{"compound": "gallium nitride", "system": "Fe_{Ga}–Li_{Ga}, charge 0, spin 5/2, about C1 symmetry, nucleus: Ga with 4 N at 1.93 to 1.95 Å, 5.54 Å from the atom with the most spin", "method": "HSE06 hybrid DFT", "remark": "the ground state is unsure; may be spin-contaminated", "C_Q(⁶⁹Ga) [MHz]": 14.1, "η": 0.28, "N↑ − N↓ in the atom's Voronoi cell [electrons]": -0.006, "N_s↑ − N_s↓ in the atom's PAW sphere [electrons]": -0.006, "atomic p spin population ρ_p (PAW sphere) [electrons]": -0.011, "d-projected spin magnetization within the atom's PAW sphere [electrons]": 0.009}